Calculated properties

Within RPBE, zinc at the (11-24)[1-100] symmetric tilt grain boundary in hcp ruthenium (one solute atom per 0.65 nm²) (remark: the same calculation in r2SCAN missed its lab check) is found to have a min E_seg vs. substitutional solute in bulk Ru (E_seg < 0: segregation favored) of -0.74 eV.